We ran HSE06-D3(BJ) on r²SCAN+rVV10 geometries on the AbC/AcB structure of antiparallel (AP) bilayer HfSe2 (layers pressed together at 2 GPa, registry given from bottom to top, anions as capital letters) (remark: not checked against measurements) and found that its electrostatic potential step (vacuum above minus below) is 68.1 mV.
We ran CCSD(T)//PBE0-D3(BJ) on the gas-phase reaction HfCl2(OiPr)2 → HfCl(OiPr)2 + Cl (remark: not checked against measurements) and found that its bond dissociation enthalpy at 298 K is 516.1 kJ/mol.
When the reaction Si-H* + SiCl4 → Si-SiCl3* + HCl (ligand exchange on a hydrogen-ended surface) on Si(111) slab whose topmost Si atoms each carry one H (lateral cell size 1.15 nm²) is calculated with RPBE//r²SCAN+rVV10 (remark: not checked against measurements), the adsorption energy before reaction (negative if bound) is 0.14 eV, the reaction energy (from the separated reactants to the separated products) is 0.99 eV, the reaction energy (from the separated reactants to the separated products, at the best site found) is 0.96 eV, the reaction energy (from the separated reactants to the adsorbed products, before desorption) is 1.05 eV and the desorption energy of the gaseous product is -0.06 eV.
When Al(acac)(CH3)2 adsorbed on Al/Ir-terminated IrAl(110) (acac: acetylacetonate) is calculated with detailed balance with unit sticking on r²SCAN+rVV10//rev-vdW-DF2 (remark: the same calculation in rev-vdW-DF2 missed its lab check on binding energies; a bond is so stretched that an adsorbate may be little more than its pieces), the log10 of the desorption rate constant in s⁻¹ (200 °C) is -2.1, the log10 of the desorption rate constant in s⁻¹ (300 °C) is 2.1 and the log10 of the desorption rate constant in s⁻¹ (400 °C) is 5.1.
When gaseous Mn(CO)5Cl (from the crystal with space group Pnma, 4 formula units per primitive cell) is calculated with rev-vdW-DF2, the dipole moment is 2.59 D, the lowest harmonic wavenumber is 50 cm-1, the mean Mn-Cl bond length is 2.369 Å and the mean Mn-C bond length is 1.844 Å.
When the reaction [C6H5N]H* + Mo(NtBu)2(NMe2)2 → [C6H5N]Mo(NtBu)2(NMe2)* + HNMe2 (Mo(NtBu)2(NMe2)2 = bis(tert-butylimido)bis(dimethylamido)molybdenum) at a full inhibitor layer of aniline (bound by aniline → C6H6N* + ½ H2; 4.5 per nm²), less one molecule per cell, on clean (100)-oriented TiN surface (1.78 nm² periodic slab, gas held at 10 Pa) is calculated with transition-state theory on optB88-vdW//r²SCAN+rVV10 (remark: not checked against measurements; an unconfirmed saddle; with estimated vibrations), the log10 of the net rate per site in s⁻¹, ignoring competing reactions (150 °C) is -18.7, the log10 of the net rate per site in s⁻¹, ignoring competing reactions (250 °C) is -15.7 and the log10 of the net rate per site in s⁻¹, ignoring competing reactions (350 °C) is -13.6.
We ran PBEsol on Ag(111) under 3% of biaxial tension and found that its work function is 4.5 eV.
When a free-standing (101) film of 6 cation layers cut from polar orthorhombic (Pca21) Hf0.5Zr0.5O2 (polar axis c, Hf and Zr in alternate planes, bare) is calculated with r²SCAN+rVV10 (remark: not checked against measurements; includes the effect of the field from its faces' net charge), the excess stress per face along the cell's 5.04 Å edge (positive if tensile) is -0.75 N/m, the excess stress per face perpendicular to the cell's 5.04 Å edge (positive if tensile) is 3.67 N/m and the magnitude of the shear excess stress per face along the cell's 5.04 Å edge is 0.42 N/m.